First-principles data

According to PBEsol, Zn7CaS5Se3 (P3m1) has an average high-frequency dielectric constant of 6.272 and an orientationally averaged refractive index in the long-wavelength limit of 2.504.
At the PBEsol level, GaY2Lu3N6 (P-6m2) (in the unit cell of Sc3Y2GaN6) (remark: doubtful) shows an average high-frequency dielectric constant of 7.692 and an orientationally averaged refractive index in the long-wavelength limit of 2.773.
At the PBEsol level, AlSrSiP3 (P2_1) shows an average high-frequency dielectric constant of 9.305 and an orientationally averaged refractive index in the long-wavelength limit of 3.050.
At the SOGGA level, Na2CsSb (Fm-3m) (remark: doubtful) shows an average high-frequency dielectric constant of 10.06 and an orientationally averaged refractive index in the long-wavelength limit of 3.171.